Task: estimate the r2SCAN meta-GGA result for Ca2 N2 Sr1 (space group P-3m1).
Answer: harmonic mean of the directional hole effective masses 1.475 m_0